Simulation summary

monoclinic HfO2 (P21/c), interstitial Cu, charge 0, spin 1/2, about C1 symmetry, nucleus: Hf with 7 O at 2.08 to 2.30 Å and 1 Cu at 2.57 Å, 2.57 Å from the atom with the most spin
functional: PBEsol on HSE06 geometries
remark: hardly checked against measurements for such a metal; this charge is never the stable one; the orbital term is left out, and may be large; the isotropic part lacks core polarization
A_iso(¹⁷⁷Hf): 22.3 MHz
dipolar ¹⁷⁷Hf hyperfine coupling constant T (A∥ = a_iso + 2T): 7.53 MHz

ordered Hf₀.₅Zr₀.₅O₂ (Pc, No. 7), oxygen–hafnium divacancy, polar orthorhombic phase, Hf and Zr in alternate (001) planes, charge -1, spin 1/2, on the O site with 2 Hf and 1 Zr at a mean 2.11 Å, about C1 symmetry, nucleus: Hf with 7 O at 2.06 to 2.25 Å, 3.82 Å from the atom with the most spin
functional: DD-PBE0 on HSE06 geometries
remark: this charge is never the stable one; the isotropic part lacks core polarization
A_iso(¹⁷⁷Hf): -5.52 MHz
dipolar ¹⁷⁷Hf hyperfine coupling constant T (A∥ = a_iso + 2T): 1.29 MHz